Simulation summary

At the r2SCAN level, YCu2AlGa (No. 42) shows a volume of 17 Å³ per atom.
According to optB88-vdW, a S_W^0 center (site 2 of 2) in Ta2W2S3Se5 (No. 156) (36-atom supercell, referenced to the pure elements) (remark: doubtful: it includes the strain energy of another functional's geometry) has a formation energy of 4.5 eV.
At the r2SCAN level, a V_Ga^0 center (site 4 of 5) in In2Ga5Sb7 (No. 160) (42-atom supercell, referenced to the pure elements) (remark: doubtful) shows a formation energy of 2.5 eV.
According to vdW-DF-cx, the (110) TiNb2C2 surface (No. 15) (17.8 Å thick layer) has a calculated band gap of 0.0 eV.